## C15 Fe2Zr, neutral Zr antisite on the Fe site, 24-atom cell, Zr-rich
PBEsol results
formation energy: 0.90 eV